First-principles data

formula, case, theory, remark, In 1s XPS binding energy shift (initial-state approximation) referenced to the mean of all In sites in the defect-free film [eV], initial-state indium 1s core-electron binding energy minus that of the same atom without the defect [eV]
amorphous InGaZnO4, "In atom (bonded to 5 O; 3.66 Å from the defect) at interstitial H (charge -1; as H on metal; nearest metals Zn at 1.6 Å, In at 1.9 Å, Zn at 2.5 Å, Ga at 3.5 Å and Ga at 3.5 Å)", DFT (r2SCAN), "not checked against measurements; a learned potential made the glass; usually not the lowest form at this charge; without the cell's charged background, about 0.2 eV higher per unit of positive charge; with the core hole its sign may differ", 0.11, 0.08
In2O3 in the amorphous phase, "In atom (bonded to 4 O; 3.37 Å from the defect) at an O vacancy holding one H (charge +1; as H on metal; the missing O was bonded to 4 In; nearest metals In at 2.1 Å, In at 2.1 Å, In at 2.4 Å, In at 2.5 Å and In at 3.5 Å)", DFT (r2SCAN), "not checked against measurements; a learned potential made the glass; without the cell's charged background, about 0.2 eV higher per unit of positive charge; with the core hole its sign may differ", 0.39, 0.05
amorphous In-Ga-Zn oxide (In:Ga:Zn = 10:1:1), "In atom (bonded to 6 O; to 5 O without the defect; 2.86 Å from the defect) at interstitial H (charge -1; as a hydroxyl; nearest metals Ga at 2.5 Å, In at 2.7 Å, In at 2.9 Å, In at 2.9 Å and In at 2.9 Å)", DFT (r2SCAN), "not checked against measurements; a learned potential made the glass; metals trap two of the electrons, and in HSE06 such forms are almost never as stable as charge +1; without the cell's charged background, about 0.2 eV higher per unit of positive charge; with the core hole its sign may differ", -0.16, 0.00
amorphous oxide of In and Zn in the atomic ratio 1:1, "In atom (bonded to 5 O; 3.65 Å from the defect) at an O vacancy (charge +2; the missing O was bonded to 2 In and 2 Zn; nearest metals In at 2.2 Å, Zn at 2.3 Å, Zn at 2.5 Å, In at 2.7 Å and Zn at 2.9 Å)", DFT (r2SCAN), "not checked against measurements; a learned potential made the glass; includes a lasting rearrangement of the glass; without the cell's charged background, about 0.2 eV higher per unit of positive charge; with the core hole its sign may differ", 0.35, 0.14
amorphous InGaZnO_x (In/Ga/Zn molar ratio 2/1/3), "In atom (bonded to 5 O; 2.76 Å from the defect) at interstitial H (charge -1; as a hydroxyl; nearest metals Zn at 2.6 Å, Zn at 2.6 Å, In at 2.6 Å, In at 2.8 Å and In at 2.8 Å)", DFT (r2SCAN), "not checked against measurements; a learned potential made the glass; it may ionize in a larger cell; metals trap two of the electrons, and in HSE06 such forms are almost never as stable as charge +1; includes a lasting rearrangement of the glass; without the cell's charged background, about 0.2 eV higher per unit of positive charge; with the core hole its sign may differ", 0.36, 0.11
amorphous In-Ga-Zn oxide (In:Ga:Zn = 1:3:2), "In atom (with a share of the trapped electrons; neighbours O at 2.15, 2.20, 2.31 and 2.61 Å; nearest metal In at 2.87 Å; 5.34 Å from the defect) at interstitial H (charge -1; as a hydroxyl; nearest metals Ga at 2.4 Å, Zn at 2.5 Å, In at 2.6 Å, Zn at 2.8 Å and Zn at 2.8 Å)", DFT (r2SCAN), "not checked against measurements; a learned potential made the glass; metals trap two of the electrons, and in HSE06 such forms are almost never as stable as charge +1; without the cell's charged background, about 0.2 eV higher per unit of positive charge; with the core hole its sign may differ", 0.55, 0.64
amorphous In-Ga-Zn oxide (In:Ga:Zn = 1:2:1), "In atom (bonded to 6 O; 3.53 Å from the defect) at an O vacancy (charge 0; the missing O was bonded to 1 In, 1 Ga and 1 Zn; nearest metals In at 1.3 Å, Ga at 1.7 Å, Zn at 3.2 Å, In at 3.4 Å and Zn at 3.5 Å)", DFT (r2SCAN), not checked against measurements; a learned potential made the glass; includes a lasting rearrangement of the glass; with the core hole its sign may differ, 0.16, -0.01
amorphous In-Ga-Zn oxide (In:Ga:Zn = 2:3:1), "In atom (bonded to 5 O; 3.98 Å from the defect) at an O vacancy (charge +2; the missing O was bonded to 1 In and 2 Ga; nearest metals Ga at 2.0 Å, In at 2.0 Å, Ga at 3.0 Å, Ga at 3.1 Å and Ga at 3.5 Å)", DFT (r2SCAN), "not checked against measurements; a learned potential made the glass; without the cell's charged background, about 0.2 eV higher per unit of positive charge; with the core hole its sign may differ", 0.23, 0.27